First-principles data

Compound	Space group	Case	Functional	Remark	Result
cubic Co1 Y1	Pm-3m	-	r2SCAN	-	K0 73 GPa
tetragonal Al2 As1 Cu1 Se2	I-4m2	-	r2SCAN	-	volumetric mass density 4.40 g/cm^3; formation energy with respect to competing phases 13 meV atom⁻¹; cohesive energy Ec 3.87 eV/atom
Ti2SiC	P63/mmc	-	r2SCAN	-	clean-limit λL (r2SCAN, SOC-corrected where applicable) 49 nm; r2SCAN superconducting coherence length in the clean limit, including any spin-orbit correction 2135 nm; product λ⟨ω²⟩ of EPC constant and mean square phonon frequency in r2SCAN, with any SOC correction 511 meV²; ω_log (r2SCAN, with any SOC correction) 27.4 meV
rock-salt mercury telluride	-	(311) surface	r²SCAN+rVV10	perhaps lowered by a distortion	surface energy γ 0.39 J m⁻²